formula, symmetry, method, remark, energy relative to the composition-weighted average of Y3IrNi2Al3 and Y3IrCu2Al3 in their P-62m forms [meV/atom]
Y3IrCuNiAl3, "P-6, #174", HSE06, doubtful: it includes the strain energy of another functional's geometry, -1.936